DFT results

Calculations on a neutral Ga vacancy (VGa) in a sheet of gallium(II) sulfide (36-atom supercell) with PBE yield a height between the outermost atoms of 4.706 Å, a mean outward shift of the defect site's first shell of neighbours of 0.113 Å and a largest shift of a host atom of 0.801 Å.